Simulation summary

PdF2-type NiF2 [Pa-3], spins up-up-down-down by hybrid DFT (HSE06) => calculated lowest direct band-gap energy E_dir 5.928 eV, max. atomic spin moment m_s 1.792 μ_B, total energy relative to the ferromagnetically initialised calculation -10.02 meV per Ni atom; vs lab value: NiF2 (P42/mnm): band gap 9.0 eV; NiF2 (rutile, P42/mnm): ordered moment 2 μB (for Ni)
C2Cl4N3P [Cmcm, orthorhombic], biaxial ε_∥ = -0.5%, (001) plane by HSE06+D3 => calculated lowest direct band-gap energy E_dir 4.950 eV, hole eff. mass (directional harmonic avg.) 1.752 m0
Rb2NbO3F [I4mm, tetragonal] by DSH => calculated lowest direct band-gap energy E_dir 5.526 eV
KHgSe [C2/m] by HSE06@PBE => calculated lowest direct band-gap energy E_dir 1.433 eV